orthorhombic LiHgSI (Pmma) was studied in r2SCAN+rVV10, where its energy above the ground-state hull equals 0.0 meV per atom, its atomization energy per atom equals 2.53 eV per atom, its calculated density equals 5.39 g/cc and its spin-orbit-corrected formation energy per atom equals -0.808 eV per atom.
orthorhombic SmMnSi<sub>2</sub> (Cmcm) was studied in r2SCAN, where its volume per atom equals 17.9 Å3/atom.
tetragonal TiRhPtIn(001) surface (I-4m2) (top layer a half-occupied layer of RhPt, then TiIn) was studied in r2SCAN, where its tensile surface stress τ averaged over in-plane directions equals 0.9 N/m.
Within HSE06, a Ge self-interstitial in cubic PtIn<sub>6</sub>Ge<sub>2</sub>O<sub>9</sub> (Fm-3m) (remark: further charges may be stable) is found to have a (+2/+4) level relative to the valence band maximum of 0.89 eV, a (+2/+4) level's depth below the conduction band minimum of 1.65 eV, a (0/+2) level relative to the valence band maximum of 1.65 eV and a (0/+2) level's depth below the conduction band minimum of 0.89 eV.